Calculations on the (001) surface of W3GaAl3Ge2 (space group C2) (6.7 Å film) with optPBE-vdW yield a DOS near E$_{F}$ (about ±0.2 eV) of 0.647 states/eV per atom.
Calculations on Co4NiIn5 (space group P4/mmm) with r²SCAN yield a DOS near E$_{F}$ (about ±0.2 eV) of 0.537 states/eV per atom, a spin polarization P close to the Fermi level of -25.88 % and a maximum local spin moment of 1.046 μB.
With r²SCAN, we obtain for the (100) facet of BiNb$_{5}$ (space group Cmmm, #65) (9.2 Å thick) a DOS near E$_{F}$ (about ±0.2 eV) of 0.847 states/eV per atom.
Calculations on the (010) facet of SnAg$_{4}$Pd (space group C2/m, #12) (6.4 Å thick) with HSE06 yield a DOS near E$_{F}$ (about ±0.2 eV) of 0.306 states/eV per atom.
With HSE06, we obtain for the (001) facet of SnGe$_{2}$ (space group Cmcm, #63) (13.7 Å slab, dangling bonds saturated with H) a DOS near E$_{F}$ (about ±0.2 eV) of 0.028 states/eV per atom.
Calculations on the (100) facet of GaNiPdMn (space group I$\bar{4}$m2, #119) (3.8 Å thick) with PBEsol yield a DOS near E$_{F}$ (about ±0.2 eV) of 0.506 states/eV per atom and a maximum local spin moment of 3.946 μB.
Calculations on MoCS (space group Cmc2$_{1}$, #36) with PBEsol yield a DOS near E$_{F}$ (about ±0.2 eV) of 0.203 states/eV per atom.
Calculations on the (001) surface of ScGe2 (space group Cmcm) (7.6 Å film) with HISS yield a DOS near E$_{F}$ (about ±0.2 eV) of 0.391 states/eV per atom.
With r²SCAN, we obtain for the (10-10) surface of TiPo (space group P63/mmc) (6.5 Å film) a DOS near E$_{F}$ (about ±0.2 eV) of 0.894 states/eV per atom.
Calculations on CoVSrP$_{2}$ (space group I$\bar{4}$m2, #119) with PBEsol yield a DOS near E$_{F}$ (about ±0.2 eV) of 0.845 states/eV per atom, a spin polarization P close to the Fermi level of 25.24 %, a G$_{VRH}$ of 33.84 GPa, a Young's modulus E in the Hill approximation of 89.59 GPa, a c$_{11}$ of 126.0 GPa and a c$_{12}$ of 92.79 GPa.
Calculations on the (001) surface of Pb2RuBiO6 (space group P21/c) (4.2 Å film) with LDA (remark: not the ground state) yield a DOS near E$_{F}$ (about ±0.2 eV) of 0.598 states/eV per atom and a maximum local spin moment of 0.000 μB.
Calculations on Y2IrIn (space group P4/mmm) with vdW-DF3-opt1 (remark: doubtful) yield a DOS near E$_{F}$ (about ±0.2 eV) of 0.499 states/eV per atom.
With PBEsol, we obtain for the (001) surface of Ba2PdO3 (space group Immm) (13.2 Å film) a DOS near E$_{F}$ (about ±0.2 eV) of 0.147 states/eV per atom.
With v2-sregTM, we obtain for the (010) facet of AuCaSr$_{2}$ (space group Pnma, #62) (15.5 Å thick) a DOS near E$_{F}$ (about ±0.2 eV) of 0.957 states/eV per atom.
With HSE06, we obtain for the (10$\bar{1}$0) facet of InIrHf (space group P$\bar{6}$2m, #189) (8.8 Å thick) a DOS near E$_{F}$ (about ±0.2 eV) of 0.197 states/eV per atom.
Calculations on a film, in (100) orientation, of Zn$_{3}$Au$_{2}$Sc$_{2}$ (thickness t ≈ 9 Å (ordered-cell indices), Cu substitution at the outermost Au sites) with PBEsol yield a DOS near E$_{F}$ (about ±0.2 eV) of 0.731 states/eV per atom.
With HISS, we obtain for the (10$\bar{1}$1) facet of Ir$_{3}$Hf$_{2}$Y$_{2}$ (space group R$\bar{3}$m, #166) (11.7 Å thick) a DOS near E$_{F}$ (about ±0.2 eV) of 0.416 states/eV per atom.
With r²SCAN, we obtain for the (100) facet of Pd$_{2}$Sc$_{2}$Ge (space group C2/c, #15) (8.5 Å thick) a DOS near E$_{F}$ (about ±0.2 eV) of 0.587 states/eV per atom.
With PBEsol, we obtain for a film, in (110) orientation, of AlZnIr$_{2}$ (roughly 13 angstroms thick) (remark: doubtful) a DOS near E$_{F}$ (about ±0.2 eV) of 0.579 states/eV per atom.
Calculations on the (100) facet of GaSb (space group I$\bar{4}$m2, #119) (10.9 Å thick) with vdW-DF3-opt2 yield a DOS near E$_{F}$ (about ±0.2 eV) of 0.374 states/eV per atom.
With r²SCAN, we obtain for the (100) facet of Rh$_{2}$YB$_{2}$C (space group I4/mmm, #139) (3.7 Å thick) a DOS near E$_{F}$ (about ±0.2 eV) of 0.369 states/eV per atom.
With HSEsol, we obtain for a film, in (100) orientation, of NiRu$_{2}$Mo (~8 Å slab cut parallel to {11-20} of the hexagonal parent structure, with Pt occupying the outermost Ni sites) a DOS near E$_{F}$ (about ±0.2 eV) of 0.630 states/eV per atom.
With PBEsol, we obtain for AlAu$_{2}$Ti$_{5}$ (space group I4/mmm, #139) a DOS near E$_{F}$ (about ±0.2 eV) of 0.966 states/eV per atom, a G$_{VRH}$ of 60.44 GPa, a Young's modulus E in the Hill approximation of 157.6 GPa, a c$_{11}$ of 188.0 GPa, a c$_{12}$ of 99.20 GPa and a c$_{13}$ of 111.5 GPa.
Calculations on the (010) facet of Zn$_{6}$TiZr$_{5}$ (space group Cmmm, #65) (20.7 Å thick) with BEEF-vdW yield a DOS near E$_{F}$ (about ±0.2 eV) of 0.606 states/eV per atom.
Calculations on the (001) surface of IrIn3 (space group Cmcm) (8.7 Å film) with optPBE-vdW yield a DOS near E$_{F}$ (about ±0.2 eV) of 0.490 states/eV per atom.
With AM05, we obtain for the (100) facet of triclinic WCuO$_{4}$ (space group P$\bar{1}$, #2) (4.6 Å thick) (remark: not the ground state) a DOS near E$_{F}$ (about ±0.2 eV) of 0.881 states/eV per atom and a maximum local spin moment of 0.001 μB.
With rev-vdW-DF2, we obtain for the (110) surface of ZrW2MoN2 (space group P4mm) (8.5 Å film) a DOS near E$_{F}$ (about ±0.2 eV) of 0.686 states/eV per atom.
With PBEsol, we obtain for the (001) facet of Ga$_{2}$NiCa (space group Cmcm, #63) (13.8 Å thick) a DOS near E$_{F}$ (about ±0.2 eV) of 0.541 states/eV per atom.
Calculations on CrTi$_{2}$Zr$_{2}$N$_{5}$ (space group I4/mmm, #139) with BLYP yield a DOS near E$_{F}$ (about ±0.2 eV) of 0.412 states/eV per atom, a spin polarization P close to the Fermi level of -1.17 % and a maximum local spin moment of 2.658 μB.
Calculations on a (100) film of MnNi4Ge (about 11 Å thick (on the ordered crystal's own axes)) with PBEsol yield a DOS near E$_{F}$ (about ±0.2 eV) of 0.894 states/eV per atom, a spin polarization P close to the Fermi level of 1.33 % and a maximum local spin moment of 2.983 μB.
With PBEsol, we obtain for Al<sub>2</sub>Ge<sub>2</sub>Tb (space group P-3m1, #164) a DOS near E$_{F}$ (about ±0.2 eV) of 1.642 states/eV per atom, a spin polarization P close to the Fermi level of -85.09 % and a maximum local spin moment of 5.764 μB.
With r²SCAN, we obtain for a film, in (101) orientation, of Ga$_{10}$PdLa$_{2}$ (thickness t ≈ 13 Å (ordered-cell indices), In substitution at the outermost Ga sites) a DOS near E$_{F}$ (about ±0.2 eV) of 0.310 states/eV per atom.